Relaxed structures from a DFT study of a regular Si-O bond near the interface of monoclinic HfO2(001) on amorphous SiO2

They can include metastable forms and reference structures, such as a clean host or a free molecule. Learned potentials proposed many of the starting structures, and made any amorphous part.

A reaction's end (H2Hf50O178Si39), relaxed in r2SCAN:
269
Lattice="11.4649 0 0 0.1224 11.5557 0 0 0 26.6217" pbc="T T T"
O 10.489 1.834 0.104
O 0.532 4.077 0.052
O 2.878 8.64 0.09
O 7.937 8.841 0.126
O 3.445 11.316 0.089
O 1.168 6.73 0.2
O 6.142 4.16 0.301
O 2.774 2.291 0.511
O 9.65 5.291 0.544
O 0.585 9.308 0.51
O 7.447 0.252 0.625
Hf 5.672 11.404 0.696
O 5.458 7.011 0.759
Hf 3.547 6.779 0.952
Hf 9.995 9.015 0.982
Hf 0.777 2.232 1.223
Hf 7.752 4.492 1.239
Hf 9.119 0.786 1.403
Hf 4.721 3.19 1.386
Hf 0.135 5.582 1.586
Hf 2.405 10.096 1.55
Hf 6.823 7.985 1.687
O 1.188 0.311 1.775
O 8.305 2.688 1.806
O 3.607 4.897 1.75
O 5.856 9.726 1.895
O 10.634 7.354 2.006
O 5.472 1.446 2.364
O 10.129 10.689 2.401
O 0.914 3.771 2.545
O 7.749 6.162 2.466
O 3.291 8.354 2.567
O 10.812 1.747 2.742
O 8.616 8.667 2.73
O 6.294 4.021 2.823
O 1.68 6.274 2.822
O 3.86 10.968 2.774
O 3.545 2.854 3.234
O 10.335 5.118 3.241
O 8.141 0.559 3.288
O 1.248 9.735 3.274
O 5.889 7.579 3.504
Hf 0.213 0.003 3.656
Hf 7.144 2.296 3.689
Hf 2.621 4.619 3.701
Hf 9.498 6.97 3.716
Hf 4.837 9.351 3.751
Hf 3.975 1.054 4.031
Hf 1.775 7.932 4.132
Hf 8.669 10.302 4.101
Hf 10.861 3.353 4.158
Hf 6.321 5.686 4.178
O 1.938 0.787 4.408
O 8.856 3.04 4.506
O 4.323 5.39 4.477
O 6.656 10.031 4.459
O 11.23 7.557 4.567
O 5.868 1.314 5.036
O 10.551 10.55 5.048
O 1.313 3.635 5.103
O 8.225 5.927 5.122
O 3.651 8.247 5.162
O 11.152 1.468 5.34
O 4.374 10.725 5.35
O 6.602 3.78 5.389
O 2.065 6.077 5.42
O 8.952 8.385 5.379
O 3.598 2.042 5.909
O 1.366 8.97 5.925
O 8.282 11.297 5.932
O 10.501 4.378 5.968
O 5.96 6.586 6.061
Hf 1.594 1.735 6.289
Hf 10.854 8.616 6.348
Hf 6.282 10.957 6.301
Hf 8.482 4.053 6.353
Hf 3.93 6.353 6.383
Hf 9.908 0.414 6.713
Hf 5.321 2.746 6.72
Hf 3.11 9.65 6.748
Hf 0.777 5.06 6.792
Hf 7.705 7.342 6.795
O 2.14 11.442 7.042
O 8.971 2.233 7.133
O 4.367 4.529 7.142
O 6.717 9.119 7.102
O 11.319 6.853 7.239
O 10.884 10.273 7.647
O 6.215 1.044 7.66
O 1.657 3.349 7.715
O 8.581 5.648 7.777
O 4.008 7.952 7.771
O 4.784 10.516 7.936
O 0.103 1.288 7.953
O 7.019 3.624 8
O 2.449 5.914 8.048
O 9.355 8.19 8.039
O 8.831 0.079 8.526
O 4.283 2.427 8.547
O 2.01 9.295 8.512
O 11.159 4.705 8.63
O 6.672 7.031 8.692
Hf 7.915 1.87 8.909
Hf 5.67 8.803 8.948
Hf 1.091 11.11 8.881
Hf 3.326 4.205 8.982
Hf 10.235 6.512 9.077
Hf 4.708 0.593 9.29
Hf 0.165 2.89 9.377
Hf 7.105 5.202 9.443
Hf 9.385 9.828 9.361
Hf 2.499 7.551 9.46
O 2.711 0.246 9.671
O 7.397 9.532 9.729
O 9.641 2.436 9.873
O 5.099 4.887 9.867
O 0.534 7.098 9.926
O 11.265 10.121 10.207
O 6.596 0.833 10.257
O 2.029 3.169 10.307
O 8.97 5.378 10.413
O 4.435 7.728 10.399
O 0.463 0.986 10.547
O 7.336 3.288 10.542
O 5.14 10.226 10.518
O 2.833 5.596 10.645
O 9.694 7.914 10.735
O 4.322 1.611 11.078
O 2.116 8.838 11.114
O 8.973 10.95 11.142
O 11.259 3.862 11.268
Hf 2.317 1.202 11.533
O 6.719 6.108 11.531
Hf 9.22 3.621 11.6
Hf 4.713 5.913 11.64
Hf 7.065 10.452 11.608
Hf 0.121 8.246 11.716
Hf 6.136 2.188 11.801
Hf 10.757 11.529 11.836
Hf 3.86 9.46 11.908
Hf 1.559 4.585 12.041
Hf 8.42 7.021 12.382
O 7.532 8.75 12.376
O 3.036 11.14 12.361
O 5.011 3.844 12.498
O 1.47 6.874 12.579
O 11.01 9.83 12.716
O 9.646 1.65 12.801
O 7.216 0.66 12.884
O 2.541 2.881 12.851
O 4.014 7.709 13.014
O 0.707 0.658 13.143
O 7.612 3.066 13.056
O 9.361 4.927 13.105
O 5.467 10.495 13.093
O 10.492 7.064 13.177
O 3.293 5.388 13.284
O 4.778 1.581 13.617
Si 3.998 3.087 13.551
Si 2.721 6.881 13.601
Si 8.256 1.698 13.652
O 0.486 4.776 13.67
Si 10.596 5.579 13.95
Si 5.036 0.032 14.25
O 1.607 9.823 14.267
O 8.089 6.929 14.366
Si 0.845 11.294 14.464
O 10.797 11.043 15.045
O 3.875 3.504 15.063
O 2.298 7.401 15.079
O 3.938 11.003 15.095
O 8.211 1.669 15.277
O 6.144 0.238 15.395
Si 1.598 8.795 15.538
O 8.944 9.145 15.536
O 10.414 5.391 15.552
O 1.54 0.418 15.71
Si 8.235 7.683 15.766
O 11.506 8.642 15.927
Si 10.345 9.791 15.986
Si 6.893 1.386 16.234
Si 2.906 11.114 16.317
O 6.003 2.744 16.417
O 6.774 7.852 16.414
Si 4.608 3.584 16.486
O 2.419 9.598 16.698
O 4.784 5.163 16.766
O 9.061 6.943 16.983
Si 10.272 5.88 17.085
O 3.546 2.974 17.528
O 10.245 10.345 17.485
O 3.428 0.319 17.576
O 0.183 6.583 17.571
O 7.202 0.794 17.706
O 4.579 7.715 17.657
Si 6.09 8.323 17.783
Si 4.22 6.15 17.927
O 6.323 9.912 17.857
O 2.643 5.983 18.132
O 10.019 4.724 18.239
Si 3.091 1.692 18.381
O 1.514 1.71 18.698
Si 7.035 11.088 18.712
Si 1.228 6.379 18.78
Si 10.077 10.595 19.057
O 6.665 7.711 19.188
O 5.01 5.662 19.251
O 10.75 0.383 19.45
O 8.478 10.694 19.355
O 1.372 7.734 19.63
O 3.988 1.732 19.706
Si 10.722 4.403 19.7
O 0.668 5.201 19.735
Si 0.394 1.481 19.851
O 10.766 9.384 19.892
O 5.953 11.378 19.875
O 11.027 2.85 19.982
Si 6.161 6.447 20.062
O 7.409 5.479 20.343
Si 0.745 8.932 20.487
O 1.825 10.152 20.454
Si 4.831 0.784 20.697
O 9.815 4.872 20.959
O 1.191 1.024 21.211
H 8.228 9.038 21.339
O 5.856 1.709 21.522
O 5.471 6.828 21.49
O 3.686 -0.001 21.572
Si 8.344 5.02 21.579
Si 2.2 11.257 21.596
O 5.229 4.194 21.977
O 0.556 8.492 22.04
H 8.048 9.093 22.056
O 7.758 3.595 22.155
Si 6.255 3.003 22.378
Si 5.034 5.697 22.564
O 8.305 6.176 22.739
O 1.71 10.62 23.029
O 3.54 5.823 23.101
Si 0.745 9.335 23.407
O 6.06 2.485 23.91
O 5.993 5.812 23.865
Si 7.383 6.585 24.025
O 10.77 9.803 23.953
O 10.117 0.693 24.331
O 7.099 8.148 24.288
O 11.237 2.975 24.414
O 1.695 4.69 24.358
O 8.271 10.396 24.505
O 3.529 1.424 24.586
Si 3.21 5.175 24.559
O 1.336 8.402 24.589
O 10.689 5.487 24.762
Si 9.8 10.755 24.805
Si 4.804 2.429 24.904
O 4.125 3.884 24.936
Si 0.324 4.352 25.065
Si 11.087 1.602 25.205
Si 7.264 9.406 25.314
O 8.124 6.006 25.354
O 1.121 1.054 25.665
O 3.449 6.223 25.708
O 5.932 10.194 25.729
Si 9.678 6.204 25.793
Si 2.755 1.085 25.974
O 10.127 7.717 26.007
Si 1.379 8.213 26.189
O 5.212 1.826 26.374
O 9.969 10.761 26.423

A reaction's end (H2Hf50O178Si39), relaxed in r2SCAN:
269
Lattice="11.4649 0 0 0.1224 11.5557 0 0 0 26.6217" pbc="T T T"
O 10.509 1.853 0.138
O 0.574 4.097 0.086
H 6.721 6.271 0.081
O 2.844 8.658 0.119
O 7.931 8.84 0.101
O 3.449 11.341 0.084
O 1.136 6.78 0.241
O 6.214 4.161 0.352
O 9.634 5.346 0.397
O 2.81 2.313 0.535
O 0.563 9.354 0.542
O 7.455 0.239 0.658
Hf 5.681 11.386 0.708
O 5.239 7.092 0.955
Hf 9.97 9.035 0.984
Hf 3.34 6.758 1.066
Hf 0.801 2.244 1.248
Hf 7.822 4.498 1.286
Hf 9.13 0.79 1.42
Hf 4.756 3.192 1.411
Hf 0.088 5.586 1.588
Hf 2.404 10.118 1.563
Hf 6.792 7.951 1.665
O 1.198 0.329 1.788
O 8.339 2.686 1.837
O 3.6 4.853 1.786
O 5.879 9.719 1.907
O 10.591 7.353 1.998
O 5.485 1.448 2.39
O 10.13 10.689 2.412
O 7.743 6.159 2.515
O 0.896 3.792 2.571
O 3.258 8.382 2.613
O 8.59 8.678 2.729
O 10.823 1.751 2.758
O 1.704 6.286 2.777
O 3.88 10.975 2.769
O 6.305 4.017 2.854
O 10.276 5.104 3.196
O 8.155 0.567 3.308
O 3.548 2.843 3.262
O 1.238 9.751 3.288
O 5.937 7.603 3.552
Hf 0.209 0.009 3.672
Hf 7.143 2.292 3.712
Hf 2.623 4.604 3.708
Hf 9.466 6.986 3.722
Hf 4.848 9.345 3.757
Hf 3.979 1.044 4.047
Hf 1.767 7.947 4.148
Hf 8.66 10.304 4.107
Hf 10.852 3.354 4.169
Hf 6.317 5.689 4.199
O 1.938 0.786 4.42
O 8.853 3.041 4.527
O 4.315 5.405 4.48
O 6.651 10.062 4.467
O 11.219 7.553 4.559
O 5.867 1.317 5.059
O 1.307 3.63 5.115
O 8.223 5.933 5.146
O 10.545 10.553 5.059
O 3.649 8.245 5.178
O 11.146 1.474 5.35
O 6.601 3.783 5.411
O 2.05 6.079 5.407
O 8.941 8.392 5.378
O 4.368 10.722 5.354
O 3.595 2.034 5.927
O 1.358 8.973 5.929
O 8.279 11.295 5.95
O 10.495 4.4 5.961
O 5.951 6.572 6.088
Hf 1.591 1.737 6.298
Hf 10.843 8.621 6.347
Hf 6.278 10.963 6.312
Hf 8.477 4.059 6.368
Hf 3.918 6.358 6.386
Hf 9.902 0.418 6.723
Hf 5.316 2.748 6.734
Hf 0.771 5.065 6.795
Hf 7.696 7.344 6.805
Hf 3.108 9.653 6.755
O 2.132 11.441 7.047
O 8.973 2.241 7.147
O 4.349 4.526 7.14
O 6.7 9.116 7.1
O 11.313 6.859 7.239
O 6.211 1.047 7.676
O 1.648 3.353 7.721
O 10.878 10.273 7.654
O 8.575 5.651 7.794
O 4.002 7.953 7.781
O 4.775 10.521 7.941
O 0.1 1.29 7.96
O 7.013 3.626 8.013
O 2.439 5.921 8.044
O 9.346 8.195 8.031
O 8.833 0.088 8.536
O 2.002 9.297 8.514
O 4.278 2.433 8.558
O 11.148 4.708 8.631
O 6.672 7.039 8.706
Hf 7.911 1.874 8.92
Hf 1.087 11.113 8.886
Hf 3.317 4.208 8.982
Hf 5.663 8.807 8.953
Hf 10.228 6.519 9.076
Hf 4.703 0.597 9.298
Hf 0.157 2.894 9.381
Hf 9.381 9.829 9.363
Hf 7.098 5.206 9.454
Hf 2.494 7.556 9.462
O 2.705 0.25 9.675
O 7.387 9.553 9.717
O 9.635 2.439 9.884
O 5.088 4.892 9.865
O 0.528 7.103 9.926
O 11.262 10.126 10.214
O 6.59 0.839 10.267
O 2.022 3.173 10.31
O 8.963 5.395 10.432
O 4.429 7.732 10.402
O 5.132 10.231 10.521
O 0.457 0.991 10.552
O 7.333 3.294 10.553
O 2.824 5.603 10.642
O 9.685 7.936 10.714
O 4.315 1.614 11.085
O 2.113 8.848 11.111
O 8.965 10.956 11.144
O 11.251 3.866 11.269
Hf 2.31 1.204 11.537
O 6.705 6.103 11.523
Hf 9.214 3.623 11.611
Hf 4.702 5.917 11.641
Hf 7.057 10.461 11.606
Hf 0.115 8.265 11.707
Hf 6.128 2.192 11.809
Hf 10.746 11.54 11.838
Hf 3.856 9.465 11.912
Hf 1.556 4.587 12.035
O 7.517 8.748 12.349
Hf 8.409 7.019 12.354
O 3.027 11.143 12.366
O 4.999 3.846 12.503
O 1.461 6.893 12.58
O 10.996 9.84 12.719
O 9.633 1.656 12.813
O 7.207 0.665 12.893
O 2.529 2.882 12.851
O 4.012 7.71 13.011
O 0.69 0.661 13.149
O 7.6 3.072 13.068
O 9.359 4.927 13.113
O 10.476 7.073 13.14
O 5.463 10.496 13.095
O 3.28 5.393 13.28
O 4.765 1.579 13.619
Si 3.985 3.084 13.552
Si 2.714 6.887 13.597
Si 8.242 1.704 13.665
O 0.484 4.787 13.66
Si 10.6 5.601 13.927
Si 5.024 0.03 14.252
O 8.043 6.92 14.326
O 1.598 9.827 14.262
Si 0.827 11.292 14.466
O 3.856 3.492 15.065
O 2.305 7.408 15.078
O 3.926 10.988 15.089
O 10.785 11.029 15.064
O 8.189 1.676 15.29
O 6.123 0.246 15.404
O 10.445 5.472 15.53
Si 1.591 8.797 15.529
O 8.933 9.106 15.52
O 1.53 0.426 15.702
Si 8.169 7.669 15.73
O 11.497 8.617 15.893
Si 10.33 9.756 15.978
Si 6.872 1.39 16.249
O 6.7 7.896 16.343
Si 2.893 11.118 16.309
O 5.981 2.749 16.439
Si 4.584 3.593 16.489
O 4.738 5.18 16.744
O 2.389 9.609 16.699
O 8.921 6.873 16.957
Si 10.198 5.893 17.062
O 3.517 2.992 17.533
O 10.22 10.273 17.49
O 3.431 0.33 17.555
O 4.503 7.74 17.581
O 7.186 0.781 17.714
O 11.469 6.697 17.66
Si 6.024 8.319 17.732
Si 4.095 6.187 17.85
O 6.29 9.899 17.867
O 2.503 6.05 17.96
O 10.013 4.644 18.12
Si 3.077 1.693 18.37
O 1.498 1.685 18.677
Si 7.017 11.07 18.717
Si 1.146 6.401 18.753
O 6.572 7.643 19.117
Si 10.057 10.553 19.057
O 4.773 5.704 19.235
O 10.736 0.347 19.422
O 8.458 10.661 19.36
Si 10.695 4.356 19.593
O 3.975 1.732 19.694
O 0.643 5.152 19.652
O 1.364 7.696 19.678
Si 0.372 1.452 19.823
O 10.995 2.817 19.94
O 10.757 9.361 19.912
O 5.941 11.374 19.883
Si 6.026 6.388 19.981
O 7.228 5.326 20.143
Si 0.737 8.916 20.508
O 1.821 10.134 20.46
Si 4.822 0.794 20.691
O 9.723 4.874 20.777
O 1.168 1.012 21.188
Si 8.247 5.036 21.368
O 5.434 6.786 21.447
O 5.849 1.731 21.5
O 3.674 0.013 21.568
Si 2.191 11.258 21.586
O 5.183 4.179 22.046
O 7.73 3.659 22.108
O 0.548 8.499 22.067
O 8.208 6.355 22.337
Si 6.256 3.01 22.377
Si 5.054 5.705 22.592
O 1.706 10.641 23.028
O 3.597 5.865 23.218
Si 0.737 9.366 23.418
O 6.114 5.872 23.806
Si 7.499 6.688 23.767
O 6.13 2.439 23.901
O 10.761 9.847 23.948
O 7.169 8.205 24.21
O 10.135 0.735 24.351
O 1.875 4.427 24.404
O 11.177 3.046 24.462
O 8.272 10.465 24.512
O 3.573 1.484 24.608
Si 3.302 5.13 24.642
O 1.324 8.448 24.611
O 11.029 5.636 24.759
Si 9.805 10.801 24.815
Si 4.895 2.425 24.928
O 8.468 6.023 24.859
O 4.33 3.925 25.001
Si 0.45 4.346 25.085
Si 11.089 1.653 25.229
Si 7.282 9.432 25.285
Si 9.838 6.268 25.646
O 1.144 1.134 25.667
O 5.938 10.191 25.723
O 3.393 6.163 25.817
Si 2.782 1.128 25.982
O 10.182 7.79 25.977
Si 1.34 8.263 26.21
O 5.275 1.819 26.4
O 9.966 10.79 26.434
H 7.448 6.46 26.576

A reaction's end (H2Hf50O178Si39), relaxed in r2SCAN:
269
Lattice="11.4649 0 0 0.1224 11.5557 0 0 0 26.6217" pbc="T T T"
O 0.533 4.079 0.05
O 10.489 1.835 0.102
O 2.879 8.642 0.088
O 7.937 8.842 0.124
O 3.446 11.318 0.087
O 1.168 6.731 0.198
O 6.142 4.162 0.299
O 2.774 2.292 0.509
O 9.65 5.292 0.543
O 0.586 9.31 0.507
O 7.447 0.254 0.623
Hf 5.672 11.405 0.694
O 5.459 7.013 0.756
Hf 3.548 6.781 0.95
Hf 9.995 9.017 0.979
Hf 0.777 2.233 1.221
Hf 7.752 4.494 1.236
Hf 9.119 0.788 1.401
Hf 4.721 3.192 1.384
Hf 2.405 10.097 1.548
Hf 0.135 5.583 1.584
O 3.607 4.899 1.749
Hf 6.824 7.987 1.685
O 1.188 0.313 1.773
O 8.305 2.69 1.804
O 5.856 9.728 1.893
O 10.634 7.356 2.003
O 5.472 1.448 2.362
O 10.129 10.691 2.399
O 0.914 3.772 2.543
O 7.749 6.164 2.465
O 3.292 8.356 2.566
O 10.813 1.748 2.74
O 8.616 8.669 2.728
O 6.294 4.023 2.821
O 1.68 6.276 2.82
O 3.86 10.97 2.772
O 3.545 2.856 3.232
O 10.335 5.12 3.239
O 8.142 0.561 3.285
O 1.248 9.737 3.272
O 5.889 7.581 3.502
Hf 0.213 0.004 3.654
Hf 7.144 2.298 3.687
Hf 2.621 4.621 3.699
Hf 9.498 6.971 3.715
Hf 4.837 9.353 3.749
Hf 3.975 1.055 4.029
Hf 1.775 7.934 4.13
Hf 8.669 10.304 4.099
Hf 10.861 3.354 4.156
Hf 6.321 5.687 4.176
O 1.938 0.789 4.406
O 8.856 3.042 4.504
O 4.323 5.392 4.476
O 6.656 10.032 4.457
O 11.231 7.559 4.565
O 5.868 1.316 5.034
O 10.551 10.552 5.046
O 1.313 3.637 5.101
O 8.225 5.928 5.12
O 3.651 8.248 5.16
O 11.152 1.469 5.339
O 4.374 10.726 5.348
O 6.602 3.782 5.387
O 2.065 6.079 5.418
O 8.952 8.387 5.378
O 3.598 2.044 5.907
O 1.366 8.972 5.922
O 8.282 11.299 5.93
O 10.501 4.379 5.966
O 5.96 6.588 6.059
Hf 1.594 1.736 6.287
Hf 10.854 8.618 6.346
Hf 6.282 10.959 6.299
Hf 8.482 4.055 6.351
Hf 3.93 6.355 6.381
Hf 9.908 0.416 6.711
Hf 5.321 2.747 6.718
Hf 3.111 9.652 6.746
Hf 0.777 5.062 6.79
Hf 7.705 7.344 6.793
O 2.14 11.444 7.04
O 8.972 2.235 7.131
O 4.368 4.53 7.14
O 6.717 9.121 7.101
O 11.32 6.855 7.236
O 10.885 10.275 7.645
O 6.215 1.046 7.658
O 1.657 3.35 7.713
O 8.581 5.65 7.775
O 4.009 7.954 7.769
O 4.784 10.518 7.934
O 0.103 1.289 7.951
O 7.019 3.626 7.998
O 2.449 5.916 8.046
O 9.355 8.191 8.037
O 8.831 0.081 8.524
O 4.283 2.429 8.545
O 2.01 9.297 8.51
O 11.16 4.707 8.629
O 6.672 7.032 8.69
Hf 7.916 1.872 8.908
Hf 5.671 8.805 8.946
Hf 1.092 11.112 8.879
Hf 3.326 4.207 8.98
Hf 10.235 6.513 9.075
Hf 4.708 0.595 9.288
Hf 0.166 2.892 9.375
Hf 7.106 5.204 9.441
Hf 9.385 9.83 9.359
Hf 2.5 7.553 9.458
O 2.711 0.248 9.669
O 7.397 9.534 9.727
O 9.641 2.438 9.871
O 5.099 4.889 9.865
O 0.534 7.101 9.924
O 11.265 10.123 10.205
O 6.596 0.835 10.255
O 2.029 3.171 10.306
O 8.97 5.379 10.411
O 4.435 7.73 10.397
O 0.464 0.988 10.546
O 7.336 3.29 10.54
O 5.14 10.228 10.516
O 2.834 5.598 10.643
O 9.694 7.916 10.733
O 4.323 1.613 11.076
O 2.116 8.84 11.112
O 8.973 10.952 11.14
O 11.259 3.863 11.267
Hf 2.318 1.204 11.532
O 6.719 6.11 11.529
Hf 9.22 3.623 11.598
Hf 4.714 5.915 11.638
Hf 7.065 10.454 11.606
Hf 0.121 8.248 11.714
Hf 6.136 2.189 11.799
Hf 10.757 11.531 11.834
Hf 3.86 9.463 11.906
Hf 1.56 4.586 12.04
Hf 8.421 7.024 12.381
O 7.532 8.752 12.374
O 3.036 11.142 12.36
O 5.011 3.846 12.496
O 1.47 6.876 12.576
O 11.009 9.832 12.714
O 9.646 1.652 12.799
O 2.542 2.883 12.849
O 7.216 0.662 12.882
O 4.014 7.712 13.013
O 0.707 0.66 13.141
O 7.613 3.068 13.054
O 9.361 4.929 13.103
O 5.467 10.497 13.091
O 10.493 7.066 13.175
O 3.293 5.391 13.281
Si 3.999 3.089 13.549
O 4.778 1.583 13.616
Si 2.721 6.883 13.599
Si 8.256 1.7 13.651
O 0.487 4.778 13.669
Si 10.597 5.581 13.949
Si 5.036 0.033 14.248
O 1.607 9.824 14.265
O 8.091 6.932 14.365
Si 0.846 11.296 14.462
O 10.797 11.045 15.044
O 3.876 3.509 15.06
O 2.297 7.402 15.077
O 3.938 11.005 15.093
O 8.21 1.671 15.275
O 6.145 0.239 15.393
Si 1.598 8.796 15.536
O 8.944 9.149 15.537
O 10.415 5.393 15.551
O 1.54 0.42 15.709
Si 8.236 7.686 15.765
O 11.506 8.644 15.925
Si 10.345 9.794 15.986
Si 6.893 1.387 16.233
Si 2.907 11.115 16.315
O 6.003 2.744 16.416
O 6.774 7.854 16.413
Si 4.608 3.586 16.485
O 2.42 9.598 16.696
O 4.785 5.164 16.767
O 9.062 6.946 16.982
Si 10.273 5.883 17.083
O 3.544 2.974 17.525
O 10.248 10.348 17.484
O 3.428 0.319 17.574
O 0.184 6.585 17.569
O 7.202 0.795 17.705
O 4.58 7.716 17.656
Si 6.091 8.325 17.782
Si 4.221 6.151 17.927
O 6.323 9.913 17.856
O 2.643 5.984 18.131
O 10.021 4.727 18.238
Si 3.091 1.692 18.378
O 1.514 1.71 18.697
Si 7.035 11.089 18.71
Si 1.228 6.382 18.778
Si 10.077 10.598 19.056
O 6.666 7.713 19.186
O 5.01 5.665 19.252
O 8.479 10.695 19.353
O 10.75 0.386 19.451
O 1.373 7.739 19.627
O 3.989 1.734 19.703
Si 10.723 4.406 19.699
O 0.668 5.205 19.735
Si 0.394 1.484 19.851
O 10.766 9.387 19.892
O 5.954 11.379 19.874
O 11.029 2.853 19.98
Si 6.162 6.449 20.062
O 7.41 5.48 20.342
Si 0.745 8.935 20.485
O 1.825 10.156 20.453
Si 4.832 0.787 20.695
O 9.815 4.875 20.959
O 1.191 1.028 21.211
H 8.223 9.023 21.331
O 5.856 1.712 21.52
O 5.473 6.831 21.49
O 3.687 0.002 21.571
Si 8.344 5.022 21.579
Si 2.201 11.259 21.594
O 5.23 4.196 21.975
O 0.558 8.493 22.038
H 8.041 9.088 22.047
O 7.759 3.596 22.154
Si 6.256 3.005 22.376
Si 5.035 5.698 22.563
O 8.305 6.177 22.738
O 1.711 10.622 23.027
O 3.54 5.825 23.099
Si 0.747 9.337 23.405
O 6.06 2.487 23.908
O 5.993 5.813 23.865
Si 7.382 6.586 24.025
O 10.772 9.805 23.951
O 10.117 0.694 24.329
O 7.097 8.149 24.287
O 11.239 2.976 24.412
O 1.695 4.693 24.356
O 8.271 10.396 24.502
O 3.529 1.425 24.584
Si 3.21 5.177 24.557
O 1.337 8.404 24.587
O 10.688 5.487 24.76
Si 9.8 10.757 24.803
Si 4.803 2.43 24.902
O 4.123 3.885 24.934
Si 0.324 4.354 25.063
Si 11.087 1.603 25.202
Si 7.264 9.408 25.312
O 8.124 6.008 25.354
O 1.121 1.055 25.663
O 3.449 6.225 25.706
O 5.932 10.195 25.727
Si 9.678 6.205 25.792
Si 2.755 1.087 25.973
O 10.128 7.718 26.005
Si 1.379 8.215 26.188
O 5.212 1.827 26.372
O 9.969 10.762 26.421
